| Formula | Space group | Case | Functional | Remark | Result | measured |
|---|---|---|---|---|---|---|
| MgZnSn<sub>6</sub>O<sub>8</sub> | - | two-dimensional crystal | HSE06@PBE | - | calculated E<sub>gap</sub> 3.53 eV | - |
| chalcopyrite CdSnAs2 | I-42d | (110) surface, 6.5 Å film | DFT-PBEsol | - | VBM depth below vacuum 4.98 eV | - |
| YScInN3 | - | (010) film, about 7 Å thick (on the ordered crystal's own axes) | DFT-PBEsol | - | VBM depth below vacuum 3.98 eV | - |
| hexagonal CdS (10-10) | - | 3.6 Å film | HSE06@PBE | - | calculated direct band gap 2.875 eV | bulk CdS (hexagonal, P63mc): band gap 2.42 eV |
| alpha-MgCl<sub>2</sub> | #166 | two-dimensional crystal, 1 layer | PET-OMat-S+D3(BJ) (machine-learned potential) | - | formation enthalpy -2.11 eV per atom | - |
| Be3ZnS2Se2 | R3m | (11-20) surface, 9.0 Å film | DFT-HSE06 | - | conduction band minimum below the vacuum level 3.39 eV | - |
| monoclinic Li<sub>6</sub>SbAsO<sub>8</sub> | #3 | - | DFT-HSE06 | - | calculated largest energy gap near the Fermi level 5.116 eV; calculated energy gap between occupied and unoccupied states 5.116 eV | - |
| hexagonal NbMoSe<sub>2</sub>S<sub>2</sub> | #187 | - | PBE+D3(BJ) | - | DOS within ~0.4 eV of E<sub>F</sub> 0.394 states/eV per atom | - |
| tetragonal HfO<sub>2</sub> (100) | #137 | 5.4 Å film | DFT-PBE | - | VBM depth below vacuum 4.85 eV | - |
| orthorhombic Nb<sub>2</sub>O<sub>5</sub> | #59 | - | SevenNet-0+D3(BJ) (machine-learned potential) | - | formation enthalpy -2.53 eV per atom | Nb2O5 (phase not stated): formation enthalpy -1910 kJ/mol (298 K) |
| face-centered cubic Pd (111) | - | 11.2 Å film | RPBE | doubtful: it includes the strain energy of another functional's geometry | E<sub>surf</sub> 1.08 J/m2 | Pd (fcc, Fm-3m): mean surface energy 2.1 J/m² |
| LaIBr | P-6m2 | neutral I vacancy, 24-atom cell | PBE+D3(BJ) | - | mean radial displacement of the defect's first coordination shell (positive outward) 0.000 Å; largest host-atom relaxation distance 0.043 Å | - |